DFT results

crystal	system	theory	longest Ru–C bond in the adsorbed species [angstrom]	longest C–O bond in the adsorbed species [angstrom]
Ru(Me-amd)2(CO)2 adsorbed on Ru(0001) precovered with 5.0 O per nm²	1.59 nm² cell, Me-amd: N,N'-dimethylacetamidinate	rev-vdW-DF2	2.18	1.21